{"compound": "beta-Ga2O3", "space_group": "C2/m", "system": "In on Ga's site next to interstitial H, charge +1, on the Ga site with 6 O at 1.94 to 2.07 Å, atom: Ga with 4 O at 1.81 to 1.93 Å, 2.3 Å from the defect", "method": "r2SCAN meta-GGA", "ground-state Bader charge of Ga [e]": 1.91, "change in Ga Bader charge relative to the perfect crystal [e]": 0.00}